{"compound": "Co-doped Σ3 (111)[1-10] coherent twin grain boundary of fcc Ir", "system": "substituted for Ir, areal solute concentration 1.3 atoms/nm²", "method": "PBEsol + Landauer transport", "remark": "the same calculation in r2SCAN missed its lab check on pure metals' clean boundaries; the functionals differ widely on the added resistance; what a magnetic solute adds depends strongly on the functional; may not be converged", "spin-up areal resistance [fΩ m²]": 0.333, "spin-down specific resistance [fΩ m²]": 0.211}
{"compound": "fcc Rh Σ3(112)[1-10] symmetric tilt GB with Co solute", "system": "substituted for Rh, areal solute concentration 1.41 atoms/nm²", "method": "LDA + Landauer transport", "remark": "the same calculation in r2SCAN missed its lab check on pure metals' clean boundaries; what a magnetic solute adds depends strongly on the functional; may not be converged", "spin-up areal resistance [fΩ m²]": 0.783, "spin-down specific resistance [fΩ m²]": 0.808}
{"compound": "fcc Cu Σ3(112)[1-10] symmetric tilt GB with Mo solute", "system": "substituted for Cu, areal solute concentration 3.19 atoms/nm²", "method": "r2SCAN + Landauer transport", "remark": "this method missed its lab check on pure metals' clean boundaries; what a magnetic solute adds depends strongly on the functional; the functionals differ on the solute's moment; may not be converged", "spin-up areal resistance [fΩ m²]": 2.22, "spin-down specific resistance [fΩ m²]": 2.01}
{"compound": "Mn substituted for Si at the (101) twin boundary in TiSi2 (C54 structure)", "system": "solute coverage 1.24 nm⁻², axes a < b < c", "method": "LDA + Landauer transport", "remark": "the same calculation in r2SCAN missed its lab check on pure metals' clean boundaries; what a magnetic solute adds depends strongly on the functional; may not be converged", "spin-up areal resistance [fΩ m²]": 2.15, "spin-down specific resistance [fΩ m²]": 2.58}